At the r²SCAN+rVV10 level, cubic ordered InSb0.0625As0.9375 (I-43m, cubic) shows a bulk modulus K of 59 GPa.
According to r2SCAN, tetragonal FeCoPd6 (P4/mmm, tetragonal) has a volume of 14.3 Å³ per atom.
At the HSE06 level, tetragonal ordered In0.5Ga0.5N (I-42d, tetragonal) shows an n-type Fermi surface complexity factor N_v*K* from HSE06 of 0.9, a HSE06 electron effective mass along the lightest direction of 0.13 m_e, a HSE06 electron effective mass along the heaviest direction of 0.14 m_e, a minimum vertical separation between the two lowest conduction bands near the CBM (HSE06) of 2.43 eV, an assured N_v*K* for electrons (HSE06) of 0.9 and an assured electron density-of-states effective mass (HSE06) of 0.13 m_e.
According to r²SCAN+rVV10, the (101) surface of CuMg2AlSe4 (I-42m) has an E_surf of 0.66 J/m2.
At the the study of doping limits (r²SCAN, against HSE06's band edges) level, alpha-samarium(III) sulfide (Pnma, orthorhombic) shows an n-type Fermi-level limit below E_C of -1.66 eV and a p-type doping limit above the VBM of 0.13 eV.
At the r²SCAN+rVV10 level, orthorhombic BiInS2 (Cmcm, orthorhombic) shows a formation energy per atom of -0.40 eV per atom.
At the r²SCAN+rVV10 level, a rhombohedral NaLuO2(10-14) slab (R-3m, rhombohedral) shows an ionization energy of 4.53 eV.
According to HSE06, orthorhombic Zn2SnSiN4 (Pmn2_1, orthorhombic) has a volume of 11.7 Å³ per atom.
According to r2SCAN, orthorhombic CaAgAsO4 (Cmcm, orthorhombic) has a formation energy per atom of -1.84 eV per atom.
At the r2SCAN level, orthorhombic CuMgO2 (Cmme, orthorhombic) shows a density of 5.28 g/cm³, a decomposition energy (negative if stable) of 38 meV atom⁻¹ and an atomisation energy per atom of 4.66 eV per atom.
At the HSE06 level, stannite-type Cu2HgGeS4 shows a calculated minimum direct band gap of 1.18 eV, a calculated band gap with SOC of 1.17 eV, a density of 5.44 g/cm³ and a decomposition energy (negative if stable) of -21 meV atom⁻¹. Experiment gives Cu2HgGeS4 (I-42m) a density of 5.5339 g/cm³ (tetragonal, low-temperature modification, X-ray density). Experiment gives Cu2HgGeS4 (high-temperature orthorhombic, Pmn21) a band gap of 1.6 eV.
According to r2SCAN, interstitial He in Ba3CaRu2O9 (P63/mmc) has an interstitial helium binding energy of -1.06 eV, a volume change on inserting one He atom of 8.8 Å^3 and a change in total magnetic moment of the cell on adding one He atom of 0.00 Bohr magnetons.
According to r2SCAN, an orthorhombic Li5YS4(011) slab (Immm, orthorhombic) has an ionization energy of 4.62 eV.
According to r²SCAN+U, Cu(IO3)2 (P21) has a bulk modulus K of 37 GPa.
At the r²SCAN+rVV10 level, YZn3Ga (I4mm) shows a particle elongation (Gibbs–Wulff construction) of 1, an ECS flatness of 1.05, a proportion of the equilibrium particle surface occupied by the dominant facet type of 40 %, a weighted surface energy γ̄ (Wulff shape) of 1.48 J/m2, a 5 nm particle formation energy of -0.263 eV per atom and a sphericity of the Wulff shape of 0.96.
At the r2SCAN level, orthorhombic CaY2S4 (Pnma, orthorhombic) shows a vertical energy gap from the conduction band edge to the next band up of 0.50 eV, a minimum splitting between the top two valence bands near the VBM of 0.00 eV, a lowest hole effective mass in any crystal direction of 0.50 m_e, a maximum eigenvalue of the hole effective-mass tensor of 2.54 m_e, a splitting between the spin-up and spin-down valence band maxima of 0.00 eV and a vertical energy spacing from the valence band edge to the next band below of 0.17 eV.
At the r²SCAN+rVV10 level, tetragonal Y4Cu2AuSb8 (I-42m, tetragonal) shows a net magnetization of 0.00 μB per atom.
At the r2SCAN level, CaZr3O (Cmcm) (remark: the magnetic order is undecided) shows a maximum on-site magnetic moment of 0.06 Bohr magnetons, a net magnetization of 0.03 T and an unsigned degree of spin polarisation at E_F of 22 %.
At the r2SCAN level, the (102) surface of ScFeSi (Pnma) shows a work function Φ of 3.62 eV.
According to r2SCAN, a monoclinic Sr8V6O19(001) slab (C2/m, monoclinic) has an E_surf of 0.99 J/m2.
According to r2SCAN, orthorhombic Pr2Ti3O8Br2 (Pbcn, orthorhombic) has a bulk modulus K of 86 GPa.
According to r2SCAN, an orthorhombic Ca3In2Ge3(201) slab (Pnma, orthorhombic) has a work function Φ of 3.01 eV.
According to HSE06, a neutral missing oxygen atom (VO) in monoclinic HgMoO4 (mercury(II) molybdate) (C2/c, monoclinic) has a change in net magnetic moment per vacancy of 0.00 Bohr magnetons.
At the HSE06 level, γ-tristrontium tungstate shows a formation energy per atom of -2.78 eV per atom.